First-principles data

monoclinic SrHfZn4Sb4 (P2/m) by PBEsol → average nearest-neighbor distance at the 12-coordinate Hf site 3.398 Å
cubic ordered CsI0.75Br0.25 (Im-3m), 6 GPa by PET-OMat-S+D3(BJ) (machine-learned potential) → average volume per atom 35.7 Å³/atom